DFT results

- cubic Pd6Ag2P (Fm-3m, No. 225): r²SCAN with the coupling to phonons Sommerfeld coefficient γ (r2SCAN, SOC-corrected where applicable) 9.32 mJ/(mol K²)
- orthorhombic Zr3ZnN (Cmcm, No. 63): r²SCAN with the coupling to phonons Sommerfeld coefficient γ (r2SCAN, SOC-corrected where applicable) 12.39 mJ/(mol K²)
- orthorhombic Ba3ZnGa (Cmcm, No. 63): r²SCAN with the coupling to phonons Sommerfeld coefficient γ (r2SCAN, SOC-corrected where applicable) 9.73 mJ/(mol K²)
- orthorhombic Sc2Hg3In3 (Pmmm, No. 47): Eliashberg theory (on r²SCAN's linear response, with PBEsol's spin-orbit correction) Sommerfeld coefficient γ (r2SCAN, SOC-corrected where applicable) 14.71 mJ/(mol K²), anisotropic Migdal–Eliashberg critical temperature Tc (r²SCAN, SOC-corrected where applicable) 0.5 K, dimensionless e-ph coupling constant 0.46, superconducting transition temperature from isotropic Eliashberg theory 0.4 K, intrinsic London penetration depth 48 nm, coherence length ξ of the defect-free superconductor from r2SCAN, with any correction for spin-orbit interaction 1314 nm
- monoclinic NiPtSi2 (P21/m, No. 11): Eliashberg theory (on r²SCAN's linear response, with PBEsol's spin-orbit correction) Sommerfeld coefficient γ (r2SCAN, SOC-corrected where applicable) 5.43 mJ/(mol K²), anisotropic Migdal–Eliashberg critical temperature Tc (r²SCAN, SOC-corrected where applicable) 0.6 K, dimensionless e-ph coupling constant 0.429, isotropic Eliashberg Tc (r2SCAN, SOC-corrected where applicable) 0.6 K, defect-free London length λL calculated with r2SCAN, including the spin-orbit correction if any 51 nm, coherence length ξ of the defect-free superconductor from r2SCAN, with any correction for spin-orbit interaction 908 nm
- rhombohedral Li2LaGa4 (R-3m, No. 166): r²SCAN with the coupling to phonons Sommerfeld coefficient γ (r2SCAN, SOC-corrected where applicable) 4.41 mJ/(mol K²)
- BaZnIn (C2/m): r²SCAN with the coupling to phonons Sommerfeld coefficient γ (r2SCAN, SOC-corrected where applicable) 12.38 mJ/(mol K²)
- hexagonal Ta5N6 (P63/mcm, No. 193): Eliashberg theory (on r²SCAN's linear response, with PBEsol's spin-orbit correction) Sommerfeld coefficient γ (r2SCAN, SOC-corrected where applicable) 20.34 mJ/(mol K²), anisotropic Migdal–Eliashberg critical temperature Tc (r²SCAN, SOC-corrected where applicable) 19.5 K, dimensionless e-ph coupling constant 1.21, superconducting transition temperature from isotropic Eliashberg theory 18.5 K, superconducting gap variation across the Fermi surface (r2SCAN, SOC-corrected where applicable) 13 %, defect-free London length λL calculated with r2SCAN, including the spin-orbit correction if any 101 nm
- orthorhombic Zr3InN (Cmcm, No. 63): r²SCAN with the coupling to phonons Sommerfeld coefficient γ (r2SCAN, SOC-corrected where applicable) 7.32 mJ/(mol K²)
- orthorhombic La3RhSe2 (Immm, No. 71), spin-orbit: if heavy: r²SCAN with the coupling to phonons Sommerfeld coefficient γ (r2SCAN, SOC-corrected where applicable) 17.77 mJ/(mol K²)
- ZrGeSi (C2/c): r²SCAN with the coupling to phonons Sommerfeld coefficient γ (r2SCAN, SOC-corrected where applicable) 3.19 mJ/(mol K²)
- cubic BaCuGa (P213, No. 198): r²SCAN with the coupling to phonons Sommerfeld coefficient γ (r2SCAN, SOC-corrected where applicable) 1.73 mJ/(mol K²)
- hexagonal NdCu4Be (P-6m2, No. 187): r²SCAN with the coupling to phonons Sommerfeld coefficient γ (r2SCAN, SOC-corrected where applicable) 14.71 mJ/(mol K²)
- tetragonal TaNi5Zn2 (I4/mmm, No. 139): Eliashberg theory (on r²SCAN's linear response, with PBEsol's spin-orbit correction) Sommerfeld coefficient γ (r2SCAN, SOC-corrected where applicable) 6.76 mJ/(mol K²), anisotropic Migdal–Eliashberg critical temperature Tc (r²SCAN, SOC-corrected where applicable) 0.0 K, dimensionless e-ph coupling constant 0.18, superconducting transition temperature from isotropic Eliashberg theory 0.0 K, electron–phonon coupling constant times mean square phonon energy (r2SCAN, including any spin–orbit correction) 75 meV², logarithmic average phonon frequency ω_log in r2SCAN, including any spin-orbit correction 17.1 meV
- antiperovskite La3InO (Pm-3m, No. 221): r²SCAN with the coupling to phonons Sommerfeld coefficient γ (r2SCAN, SOC-corrected where applicable) 7.88 mJ/(mol K²)
- tetradymite-type Hf2PTe2: Eliashberg theory (on r²SCAN's linear response, with PBEsol's spin-orbit correction) Sommerfeld coefficient γ (r2SCAN, SOC-corrected where applicable) 4.84 mJ/(mol K²), anisotropic Migdal–Eliashberg critical temperature Tc (r²SCAN, SOC-corrected where applicable) 0.2 K, dimensionless e-ph coupling constant 0.394, isotropic Eliashberg Tc (r2SCAN, SOC-corrected where applicable) 0.2 K, defect-free London length λL calculated with r2SCAN, including the spin-orbit correction if any 64 nm, coherence length ξ of the defect-free superconductor from r2SCAN, with any correction for spin-orbit interaction 3099 nm